Calculated properties

MgZnO2 in Pmc21, Br on O's site, an ordered alloy, on the 2a site with 2 Mg + 2 Zn neighbours at a mean 1.98 Å | HSE06 hybrid DFT | r_min(Br–Zn), charge state q = +1 2.45 Å | Δr(Br) from the lattice site, q = +1 0.14 Å